Computed values

With rVV10, we obtain for CrPd2Ni3P3 (Amm2, No. 38) a total magnetic moment per atom of 0.18 Bohr magnetons per atom.